{"formula": "1T-VSe2", "sg": "P-3m1", "case": "P substituting for Se, 1 in 18", "xc": "r2SCAN+D3(BJ)-ATM", "remark": "doubtful: it includes the strain energy of another functional's geometry", "substitution energy E_sub [eV]": 1.21}
{"formula": "Nb2IrCo3(10-10)", "sg": "P63/mmc, No. 194", "case": "8.2 Å thick", "xc": "r2SCAN", "workfunction [eV]": 4.23}
{"formula": "SrMg5", "sg": "P6/mmm, No. 191", "xc": "PBEsol", "density of states within about 0.4 eV of the Fermi energy [states/eV per atom]": 0.592}
{"formula": "V2Pd5", "sg": "C2/c, No. 15", "xc": "MEAM (force field)", "remark": "without LO-TO splitting", "highest-frequency Γ mode without LO–TO splitting [1/cm]": 254}